First-principles data

| compound | system | theory | remark | result |
|---|---|---|---|---|
| the aqueous cleavage of the Si-N bond of Si(NH2)3-N(CH3)2 (a cluster model of SiCN) by HF2⁻ | 3 further explicit waters, etchant at 1 mol/L, associative path | ωB97M-V/SMD//B3LYP-D4 | this method missed its lab check | relative electronic energy of the pre-reactive complex (separated reactants set to zero) -73.0 kJ mol⁻¹; electronic energy change from the separated reactants to the first transition state (forming the Si-F bond) -59.9 kJ mol⁻¹; Eel(adduct intermediate) − Eel(separated reactants) -115.8 kJ mol⁻¹; relative electronic energy of TS2 (Si-N scission, separated reactants as zero) -84.4 kJ mol⁻¹; product complex (PC) electronic energy relative to infinitely separated reactants -110.8 kJ mol⁻¹ |
| rupture of the B–O linkage in [B(OH)2F-OSiH3]⁻, a molecular cluster model of borosilicate glass, on reaction with OH⁻ under aqueous conditions | 3 further explicit waters, etchant at 1 mol/L, dissociative path | ωB97M-V/SMD//B3LYP-D4 | this method missed its lab check; continuum solvation is poor at so high a charge | relative electronic energy of the pre-reactive complex (separated reactants set to zero) -37.5 kJ mol⁻¹; electronic energy of the first transition state relative to the separated reactants (B-O breaks) 10.3 kJ/mol; electronic energy of the intermediate relative to the separated reactants (with the bond broken and nothing in its place) -29.3 kJ/mol; electronic energy of the second transition state relative to the separated reactants (B-O forms and 2 H transfers) 11.8 kJ/mol; product complex (PC) electronic energy relative to infinitely separated reactants -62.3 kJ mol⁻¹ |
| H3O⁺-mediated hydrolysis of the Si–C bond of the SiC or SiCO model cluster Si(CH2SiH3)F2-CH2SiH3 in water | 3 further explicit waters, etchant at 1 mol/L, direct path with no adduct | ωB97M-V/SMD//B3LYP-D4 | this method missed its lab check; probably too high, as the hydronium must stay beside the bond | relative electronic energy of the pre-reactive complex (separated reactants set to zero) -23.4 kJ mol⁻¹; electronic energy of the first transition state relative to the separated reactants (H transfer) 130.6 kJ/mol; electronic energy of the intermediate relative to the separated reactants (with the bond whole) 126.3 kJ/mol; electronic energy of the second transition state relative to the separated reactants (Si-O forms, Si-C breaks and H transfer) 134.3 kJ/mol; product complex (PC) electronic energy relative to infinitely separated reactants -101.1 kJ mol⁻¹ |
| Ge(OSiH3)3-SiH3 + OH⁻(aq) (Ge–Si cleavage, cluster model of SiGe under native oxide) | 3 further explicit waters, etchant at 1 mol/L, associative path | ωB97M-V/SMD//B3LYP-D4 | this method missed its lab check | relative electronic energy of the pre-reactive complex (separated reactants set to zero) -34.7 kJ mol⁻¹; relative electronic energy of TS1 (Ge–O formation and H transfer, separated reactants set to zero) -34.6 kJ mol⁻¹; electronic energy of intermediate 1 (adduct) referenced to the infinitely separated reactants -99.6 kJ mol⁻¹; relative electronic energy of TS2 (Ge-Si scission, separated reactants as zero) 24.7 kJ mol⁻¹; electronic energy ΔE of intermediate 2 (after bond scission, with a new group bound to the centre) referenced to the free reactants 23.0 kJ mol⁻¹; relative electronic energy of TS3 (H transfer, separated reactants set to zero) 30.4 kJ mol⁻¹ |
| hydrolysis of the Si–N bond in the silicon nitride cluster model Si(NHSiH3)2(OH)-NHSiH3 by water in aqueous solution | 3 further explicit waters, in pure water, direct path with no adduct | ωB97M-V/SMD//B3LYP-D4 | this method missed its lab check | relative electronic energy of the pre-reactive complex (separated reactants set to zero) -36.9 kJ mol⁻¹; electronic energy of the transition state relative to the separated reactants (Si-O forms, Si-N breaks and 3 H transfers) 45.7 kJ/mol; product complex (PC) electronic energy relative to infinitely separated reactants -67.1 kJ mol⁻¹ |
| hydrolytic cleavage of the Si–N bond in water, aided by H3PO4, at a Si(OH)-NH vertex of the otherwise H-capped Si4(NH)6 cage used to model silicon nitride | 3 further explicit waters, etchant at 1 mol/L, associative path | ωB97M-V/SMD//B3LYP-D4 | this method missed its lab check | relative electronic energy of the pre-reactive complex (separated reactants set to zero) -81.6 kJ mol⁻¹; electronic energy change from the separated reactants to the first transition state (forming the Si-O bond) -57.3 kJ mol⁻¹; electronic energy of intermediate 1 (adduct) referenced to the infinitely separated reactants -105.5 kJ mol⁻¹; ΔE_elec of the H-transfer transition state TS2 vs. separated reactants -67.0 kJ mol⁻¹; electronic energy of the adduct intermediate IM2 with respect to the separated reactants -111.7 kJ mol⁻¹; electronic energy of TS3 (Si–O bond formation) relative to separated reactants -61.2 kJ mol⁻¹ |
| the aqueous cleavage of the Sn-O bond of Sn(OH)3-OSn(OH)3 (a cluster model of SnO2) by acid hydrolysis with H3O⁺ | no further explicit waters, etchant at 1 mol/L, hydrolysis | ωB97M-V/SMD//B3LYP-D4 | this method missed its lab check; includes the metal's uptake of water; the metal may hold too few waters; with so few waters the separated reactants lie too high, so the etchant seems too reactive; forms with a further bridge, which can be much lower, were left out | relative electronic energy of the pre-reactive complex (separated reactants set to zero) -109.6 kJ mol⁻¹; electronic energy of the transition state relative to the separated reactants (Sn-O breaks and H transfer) -54.6 kJ/mol; product complex (PC) electronic energy relative to infinitely separated reactants -61.9 kJ mol⁻¹ |
| Si–H bond-breaking reaction of Si(OSiH3)3–H, a cluster model for native SiO_x on Si, with HF2⁻(aq) | 3 further explicit waters, etchant at 1 mol/L, associative path | ωB97M-V/SMD//B3LYP-D4 | this method missed its lab check | relative electronic energy of the pre-reactive complex (separated reactants set to zero) -23.0 kJ mol⁻¹; electronic energy of the first transition state relative to the separated reactants (Si-F forms and Si-O forms) 5.1 kJ/mol; electronic energy of intermediate 1 (adduct) referenced to the infinitely separated reactants -18.8 kJ mol⁻¹; relative electronic energy of TS2 (Si-O scission, separated reactants as zero) -11.2 kJ mol⁻¹; electronic energy of the adduct intermediate IM2 with respect to the separated reactants -41.2 kJ mol⁻¹; electronic energy of the third transition state relative to the separated reactants (Si-H breaks and H transfer) 13.2 kJ/mol |
| wet-etch step in which OH⁻(aq) breaks the Si-Si bond of SiH(GeH3)2-SiH3 (cluster model of SiGe) | 3 further explicit waters, etchant at 1 mol/L, associative path | ωB97M-V/SMD//B3LYP-D4 | this method missed its lab check | relative electronic energy of the pre-reactive complex (separated reactants set to zero) -22.9 kJ mol⁻¹; electronic energy change from the separated reactants to the first transition state (forming the Si-O bond) -15.4 kJ mol⁻¹; electronic energy of intermediate 1 (adduct) referenced to the infinitely separated reactants -37.7 kJ mol⁻¹; TS2 electronic energy referenced to the free reactants (Si-Si bond-breaking step) 0.0 kJ mol⁻¹; electronic energy ΔE of intermediate 2 (after bond scission, with a new group bound to the centre) referenced to the free reactants -14.6 kJ mol⁻¹; relative electronic energy of TS3 (H transfer, separated reactants set to zero) -8.1 kJ mol⁻¹ |
| H3O⁺-promoted hydrolysis of the Si–O bond in the Hf silicate model cluster Si(OH)3-OHf(OH)3 in water | 3 further explicit waters, etchant at 1 mol/L, associative path | ωB97M-V/SMD//B3LYP-D4 | this method missed its lab check; includes the metal's uptake of water; the metal may hold too few waters; forms with a further bridge, which can be much lower, were left out | relative electronic energy of the pre-reactive complex (separated reactants set to zero) -156.8 kJ mol⁻¹; electronic energy change from the separated reactants to the first transition state (forming the Si-O bond) -83.6 kJ mol⁻¹; electronic energy of intermediate 1 (adduct) referenced to the infinitely separated reactants -89.1 kJ mol⁻¹; ΔE_elec of the H-transfer transition state TS2 vs. separated reactants -86.7 kJ mol⁻¹; electronic energy of the adduct intermediate IM2 with respect to the separated reactants -109.1 kJ mol⁻¹; third-step (Si–O bond scission) transition-state electronic energy relative to the reactants at infinite separation -90.0 kJ mol⁻¹ |
| the aqueous oxidation of the Ge-Ge bond of GeH2(GeH3)-GeH3 (a cluster model of germanium) by H2O2 with H3O⁺ | 3 further explicit waters, etchant at 1 mol/L, its parts already together, one-step oxidation | ωB97M-V/SMD//B3LYP-D4 | this method missed its lab check | relative electronic energy of the pre-reactive complex (separated reactants set to zero) -29.8 kJ mol⁻¹; product complex (PC) electronic energy relative to infinitely separated reactants -399.1 kJ mol⁻¹ |
| aqueous cleavage of the Si-Si bond of SiH3-SiH3 (a cluster model of silicon) by OH⁻ with N(CH3)4⁺ | 3 further explicit waters, etchant at 1 mol/L, its parts already together, associative path | ωB97M-V/SMD//B3LYP-D4 | this method missed its lab check | relative electronic energy of the pre-reactive complex (separated reactants set to zero) -18.1 kJ mol⁻¹; electronic energy change from the separated reactants to the first transition state (forming the Si-O bond) -23.3 kJ mol⁻¹; electronic energy of intermediate 1 (adduct) referenced to the infinitely separated reactants -31.2 kJ mol⁻¹; TS2 electronic energy referenced to the free reactants (Si-Si bond-breaking step) -20.8 kJ mol⁻¹; electronic energy ΔE of intermediate 2 (after bond scission, with a new group bound to the centre) referenced to the free reactants -29.5 kJ mol⁻¹; relative electronic energy of TS3 (H transfer, separated reactants set to zero) -22.2 kJ mol⁻¹ |
| aqueous cleavage of the Ti-N bond of Ti(NH2)3-NHTi(NH2)3 (a cluster model of a nitrogen-rich nitride of Ti) by HF with H3O⁺ | 3 further explicit waters, etchant at 1 mol/L, its parts already together, a path on which the metal first binds the new group | ωB97M-V/SMD//B3LYP-D4 | this method missed its lab check; includes the metal's uptake of water; the metal may hold too few waters; forms with a further bridge, which can be much lower, were left out | relative electronic energy of the pre-reactive complex (separated reactants set to zero) -650.4 kJ mol⁻¹; electronic energy change from the separated reactants to the first transition state (forming the Ti-F bond) -630.5 kJ mol⁻¹; electronic energy of INT1 (scissile bond intact, new group other than water bound to the metal) relative to the isolated reactants -699.2 kJ mol⁻¹; electronic energy of TS2 (2 H transfers) relative to the separated reactants -564.3 kJ mol⁻¹; electronic energy of the second reaction intermediate referenced to the free reactants (before bond cleavage, metal bearing a new non-water ligand) -622.3 kJ mol⁻¹; product complex (PC) electronic energy relative to infinitely separated reactants -737.4 kJ mol⁻¹ |
| Si–H bond cleavage in SiH(SiH3)2-H (Si cluster model) by H2O in aqueous solution | 4 further explicit waters, in pure water, associative path | ωB97M-V/SMD//B3LYP-D4 | this method missed its lab check | relative electronic energy of the pre-reactive complex (separated reactants set to zero) -21.4 kJ mol⁻¹; electronic energy of TS1 (Si–O bond formation and 2 H transfers) relative to the separated reactants 70.6 kJ mol⁻¹; Eel(adduct intermediate) − Eel(separated reactants) 64.7 kJ mol⁻¹; electronic energy of the second transition state relative to the separated reactants (Si-H breaks and 2 H transfers) 80.1 kJ/mol; product complex (PC) electronic energy relative to infinitely separated reactants -53.0 kJ mol⁻¹ |
| H2PO4⁻-assisted hydrolysis of the Si–N bond in Si(NHSiH3)2(NH2)-NH2 (a silicon nitride cluster model) in aqueous solution | 3 further explicit waters, etchant at 1 mol/L, associative path | ωB97M-V/SMD//B3LYP-D4 | this method missed its lab check | relative electronic energy of the pre-reactive complex (separated reactants set to zero) -43.3 kJ mol⁻¹; electronic energy change from the separated reactants to the first transition state (forming the Si-O bond) -38.5 kJ mol⁻¹; electronic energy of intermediate 1 (adduct) referenced to the infinitely separated reactants -84.6 kJ mol⁻¹; ΔE_elec of the H-transfer transition state TS2 vs. separated reactants -37.8 kJ mol⁻¹; electronic energy of the adduct intermediate IM2 with respect to the separated reactants -99.5 kJ mol⁻¹; electronic energy of TS3 (Si–O bond formation) relative to separated reactants -66.7 kJ mol⁻¹ |
| Si–Si bond cleavage in the silicon cluster model Si(SiH3)(OH)2-SiH3 by HF and H3O⁺ in aqueous solution | 3 further explicit waters, etchant at 1 mol/L, its parts already together, associative path | ωB97M-V/SMD//B3LYP-D4 | this method missed its lab check | relative electronic energy of the pre-reactive complex (separated reactants set to zero) -39.8 kJ mol⁻¹; relative electronic energy of TS1 (Si–F formation and H transfer, separated reactants set to zero) 1.4 kJ mol⁻¹; Eel(adduct intermediate) − Eel(separated reactants) -16.1 kJ mol⁻¹; electronic energy of the second transition state relative to the separated reactants (Si-Si breaks and 2 H transfers) 15.4 kJ/mol; product complex (PC) electronic energy relative to infinitely separated reactants -170.0 kJ mol⁻¹ |
| the aqueous cleavage of the Si-N bond of SiF3-N(SiH3)2 (a cluster model of silicon nitride) by water (helped by ethylenediamine) | 3 further explicit waters, etchant at 1 mol/L, associative path | ωB97M-V/SMD//B3LYP-D4 | this method missed its lab check | relative electronic energy of the pre-reactive complex (separated reactants set to zero) -31.9 kJ mol⁻¹; electronic energy of intermediate 1 (adduct) referenced to the infinitely separated reactants -62.1 kJ mol⁻¹; electronic energy of TS2 (2 H transfers) relative to the separated reactants -56.2 kJ mol⁻¹; electronic energy of the adduct intermediate IM2 with respect to the separated reactants -130.2 kJ mol⁻¹; electronic energy of the third transition state relative to the separated reactants (Si-O forms and H transfer) -91.1 kJ/mol; relative electronic energy of intermediate 3 (adduct, separated reactants as zero) -120.1 kJ mol⁻¹ |
| OH⁻ attack on Si(SiH3)3–F (molecular model of silicon after a halogen etch) in water with rupture of the Si–F bond | 3 further explicit waters, etchant at 1 mol/L, associative path | ωB97M-V/SMD//B3LYP-D4 | this method missed its lab check | relative electronic energy of the pre-reactive complex (separated reactants set to zero) -41.2 kJ mol⁻¹; relative electronic energy of TS1 (Si–O formation and H transfer, separated reactants set to zero) -41.9 kJ mol⁻¹; Eel(adduct intermediate) − Eel(separated reactants) -88.9 kJ mol⁻¹; relative electronic energy of TS2 (Si-F scission, separated reactants as zero) -80.0 kJ mol⁻¹; product complex (PC) electronic energy relative to infinitely separated reactants -99.9 kJ mol⁻¹ |
| the aqueous cleavage of the Si-O bond of Si(CH(CH3)2)(OH)2-OSiH3 (a cluster model of a low-k film or a silane's monolayer) by HF | 3 further explicit waters, etchant at 1 mol/L, associative path | ωB97M-V/SMD//B3LYP-D4 | this method missed its lab check | relative electronic energy of the pre-reactive complex (separated reactants set to zero) -36.9 kJ mol⁻¹; relative electronic energy of TS1 (Si–F formation and H transfer, separated reactants set to zero) 1.2 kJ mol⁻¹; electronic energy of intermediate 1 (adduct) referenced to the infinitely separated reactants -9.3 kJ mol⁻¹; ΔE_elec of the H-transfer transition state TS2 vs. separated reactants -8.2 kJ mol⁻¹; electronic energy of the adduct intermediate IM2 with respect to the separated reactants -18.8 kJ mol⁻¹; third-step (Si–O bond scission) transition-state electronic energy relative to the reactants at infinite separation -14.8 kJ mol⁻¹ |
| HF2⁻-mediated Ge–O cleavage of Ge(OH)3-OSiH3, a cluster model of oxidized SiGe, in aqueous solution | 3 further explicit waters, etchant at 1 mol/L, associative path | ωB97M-V/SMD//B3LYP-D4 | this method missed its lab check | relative electronic energy of the pre-reactive complex (separated reactants set to zero) -59.2 kJ mol⁻¹; electronic energy change from the separated reactants to the first transition state (forming the Ge-F bond) -47.3 kJ mol⁻¹; Eel(adduct intermediate) − Eel(separated reactants) -71.5 kJ mol⁻¹; electronic energy ΔEel of the second TS (H transfer with rupture of the Ge–O bond) referenced to the infinitely separated reactants -40.7 kJ mol⁻¹; product complex (PC) electronic energy relative to infinitely separated reactants -94.3 kJ mol⁻¹ |
| aqueous cleavage of the Si-O bond of SiF3-OB(OH)3⁻ (a cluster model of borosilicate glass) by F⁻ | 3 further explicit waters, etchant at 1 mol/L, associative path | ωB97M-V/SMD//B3LYP-D4 | this method missed its lab check; continuum solvation is poor at so high a charge | relative electronic energy of the pre-reactive complex (separated reactants set to zero) -41.7 kJ mol⁻¹; electronic energy change from the separated reactants to the first transition state (forming the Si-F bond) -36.5 kJ mol⁻¹; electronic energy of intermediate 1 (adduct) referenced to the infinitely separated reactants -84.1 kJ mol⁻¹; electronic energy at the second saddle point (forming Si···O bond) with the separated reactants taken as zero -56.3 kJ mol⁻¹; electronic energy of the adduct intermediate IM2 with respect to the separated reactants -74.8 kJ mol⁻¹; ΔE_elec of the third TS (2 H transfers) relative to the isolated reactants -34.1 kJ mol⁻¹ |
| aqueous Si-O bond rupture in the SiF3-OSi(NH2)3 cluster model of Si oxynitride with HF2⁻ as the etching species | 3 further explicit waters, etchant at 1 mol/L, associative path | ωB97M-V/SMD//B3LYP-D4 | this method missed its lab check | relative electronic energy of the pre-reactive complex (separated reactants set to zero) -48.3 kJ mol⁻¹; electronic energy of intermediate 1 (adduct) referenced to the infinitely separated reactants -105.7 kJ mol⁻¹; electronic energy at the second saddle point (forming Si···F bond) with the separated reactants taken as zero -74.9 kJ mol⁻¹; electronic energy of the adduct intermediate IM2 with respect to the separated reactants -118.3 kJ mol⁻¹; ΔE_elec of the third TS (3 H transfers) relative to the isolated reactants -90.6 kJ mol⁻¹; relative electronic energy of intermediate 3 (adduct, separated reactants as zero) -130.4 kJ mol⁻¹ |
| Si-N bond scission by aqueous H3PO4 in Si(NH2)3-NHSiF3 (a model cluster for Si3N4) | 3 further explicit waters, etchant at 1 mol/L, associative path | ωB97M-V/SMD//B3LYP-D4 | this method missed its lab check | relative electronic energy of the pre-reactive complex (separated reactants set to zero) -72.2 kJ mol⁻¹; electronic energy change from the separated reactants to the first transition state (forming the Si-O bond) -55.6 kJ mol⁻¹; electronic energy of intermediate 1 (adduct) referenced to the infinitely separated reactants -61.6 kJ mol⁻¹; electronic energy of TS2 (3 H transfers) relative to the separated reactants -55.0 kJ mol⁻¹; electronic energy of the adduct intermediate IM2 with respect to the separated reactants -127.8 kJ mol⁻¹; relative electronic energy of TS3 (H transfer, separated reactants set to zero) -65.5 kJ mol⁻¹ |
| Si–Si bond hydrolysis by liquid water at the (100)-like SiF2-Si edge site of the H-terminated Si10 cage cluster | 3 further explicit waters, in pure water, associative path | ωB97M-V/SMD//B3LYP-D4 | this method missed its lab check | relative electronic energy of the pre-reactive complex (separated reactants set to zero) -26.0 kJ mol⁻¹; relative electronic energy of TS1 (Si–O formation and H transfer, separated reactants set to zero) -1.6 kJ mol⁻¹; electronic energy of intermediate 1 (adduct) referenced to the infinitely separated reactants -28.5 kJ mol⁻¹; TS2 electronic energy referenced to the free reactants (Si-Si bond-breaking step) 6.7 kJ mol⁻¹; electronic energy ΔE of intermediate 2 (after bond scission, with a new group bound to the centre) referenced to the free reactants 2.7 kJ mol⁻¹; ΔE_elec of the third TS (2 H transfers) relative to the isolated reactants 15.9 kJ mol⁻¹ |
| aqueous oxidation of the Si-H bond of Si(OSiH3)2(SiH3)-H (a cluster model of silicon's native oxide) by HO2⁻ | 3 further explicit waters, etchant at 1 mol/L, multistep oxidation | ωB97M-V/SMD//B3LYP-D4 | this method missed its lab check | relative electronic energy of the pre-reactive complex (separated reactants set to zero) -27.3 kJ mol⁻¹; Eel(adduct intermediate) − Eel(separated reactants) -83.3 kJ mol⁻¹; electronic energy of the second transition state relative to the separated reactants (H-O forms, Si-H breaks, O-O breaks and H transfer) -17.8 kJ/mol; product complex (PC) electronic energy relative to infinitely separated reactants -532.1 kJ mol⁻¹ |
| aqueous cleavage of the Si-O bond of Si(OH)2-O in the ring Si(OH)2O(Si(OH)2O)2 (a cluster model of strained SiO2) by acid hydrolysis with H3O⁺ | 3 further explicit waters, etchant at 1 mol/L, associative path | ωB97M-V/SMD//B3LYP-D4 | this method missed its lab check; probably too high, as the hydronium must stay beside the bond | relative electronic energy of the pre-reactive complex (separated reactants set to zero) -57.3 kJ mol⁻¹; electronic energy change from the separated reactants to the first transition state (forming the Si-O bond) -8.0 kJ mol⁻¹; electronic energy of intermediate 1 (adduct) referenced to the infinitely separated reactants -24.1 kJ mol⁻¹; ΔE_elec of the H-transfer transition state TS2 vs. separated reactants 7.5 kJ mol⁻¹; electronic energy of the adduct intermediate IM2 with respect to the separated reactants 5.2 kJ mol⁻¹; relative electronic energy of TS3 (Si–O scission with H transfer, separated reactants = 0) 11.9 kJ mol⁻¹ |
| aqueous Si–N bond cleavage by OH⁻ at a Si(NH2)-NH corner site of the Si4(NH)6 cage model of silicon nitride (other corners H-terminated) | 3 further explicit waters, etchant at 1 mol/L, associative path | ωB97M-V/SMD//B3LYP-D4 | this method missed its lab check | relative electronic energy of the pre-reactive complex (separated reactants set to zero) -51.8 kJ mol⁻¹; electronic energy change from the separated reactants to the first transition state (forming the Si-O bond) -25.9 kJ mol⁻¹; Eel(adduct intermediate) − Eel(separated reactants) -59.4 kJ mol⁻¹; electronic energy ΔEel of the second TS (H transfer with rupture of the Si–N bond) referenced to the infinitely separated reactants -37.4 kJ mol⁻¹; product complex (PC) electronic energy relative to infinitely separated reactants -155.9 kJ mol⁻¹ |
| Ge-Ge bond breaking by HF in aqueous germanium etching (cluster model Ge(GeH3)2F-GeH3) | 3 further explicit waters, etchant at 1 mol/L, direct path with no adduct | ωB97M-V/SMD//B3LYP-D4 | this method missed its lab check | relative electronic energy of the pre-reactive complex (separated reactants set to zero) -29.0 kJ mol⁻¹; electronic energy of the transition state relative to the separated reactants (Ge-F forms, Ge-Ge breaks and 4 H transfers) 99.3 kJ/mol; product complex (PC) electronic energy relative to infinitely separated reactants -33.0 kJ mol⁻¹ |
| the aqueous cleavage of the In-O bond of InF2(H2O)-OIn(OH)2(H2O) (a cluster model of In2O3) by water | 3 further explicit waters, in pure water, hydrolysis | ωB97M-V/SMD//B3LYP-D4 | this method missed its lab check; includes the metal's uptake of water; the metal may hold too few waters; forms with a further bridge, which can be much lower, were left out | relative electronic energy of the pre-reactive complex (separated reactants set to zero) -129.4 kJ mol⁻¹; electronic barrier to In–O bond scission measured from the separated reactants -74.6 kJ mol⁻¹; product complex (PC) electronic energy relative to infinitely separated reactants -105.9 kJ mol⁻¹ |
| aqueous HF + H3PO4 etch step that breaks the Si-O bond of the SiO2 model cluster SiF3-OSi(OH)3 | 3 further explicit waters, etchant at 1 mol/L, its parts already together, associative path | ωB97M-V/SMD//B3LYP-D4 | this method missed its lab check | relative electronic energy of the pre-reactive complex (separated reactants set to zero) -41.0 kJ mol⁻¹; relative electronic energy of TS1 (Si–F formation and H transfer, separated reactants set to zero) -40.0 kJ mol⁻¹; electronic energy of intermediate 1 (adduct) referenced to the infinitely separated reactants -80.2 kJ mol⁻¹; electronic energy at the second saddle point (forming Si···O bond) with the separated reactants taken as zero -55.4 kJ mol⁻¹; electronic energy of the adduct intermediate IM2 with respect to the separated reactants -77.5 kJ mol⁻¹; relative electronic energy of TS3 (H transfer, separated reactants set to zero) -73.6 kJ mol⁻¹ |
| aqueous cleavage of the Si-O bond of Si(OH)-O at a bridgehead of the cage Si(OSiH2O)3SiH (a cluster model of SiO2) by HF | 3 further explicit waters, etchant at 1 mol/L, associative path | ωB97M-V/SMD//B3LYP-D4 | this method missed its lab check | relative electronic energy of the pre-reactive complex (separated reactants set to zero) -32.6 kJ mol⁻¹; relative electronic energy of TS1 (Si–F formation and H transfer, separated reactants set to zero) -7.8 kJ mol⁻¹; Eel(adduct intermediate) − Eel(separated reactants) -25.7 kJ mol⁻¹; electronic energy ΔEel of the second TS (H transfer with rupture of the Si–O bond) referenced to the infinitely separated reactants -18.0 kJ mol⁻¹; product complex (PC) electronic energy relative to infinitely separated reactants -56.9 kJ mol⁻¹ |
| breaking of the In-N bond in a cluster model of InN, In(OH)2(H2O)-NHIn(OH)2(H2O), by HF with H3O⁺ participation in the aqueous phase | 3 further explicit waters, etchant at 1 mol/L, its parts already together, a path on which the metal first binds the new group | ωB97M-V/SMD//B3LYP-D4 | this method missed its lab check; includes the metal's uptake of water; the metal may hold too few waters; forms with a further bridge, which can be much lower, were left out | relative electronic energy of the pre-reactive complex (separated reactants set to zero) -199.9 kJ mol⁻¹; electronic energy change from the separated reactants to the first transition state (forming the In-F bond) -178.9 kJ mol⁻¹; electronic energy change from separated reactants to the intermediate in which the metal has gained a ligand other than water and the bond is still intact -221.9 kJ mol⁻¹; electronic energy ΔEel of the second TS (H transfer with rupture of the In–N bond) referenced to the infinitely separated reactants -144.8 kJ mol⁻¹; product complex (PC) electronic energy relative to infinitely separated reactants -198.1 kJ mol⁻¹ |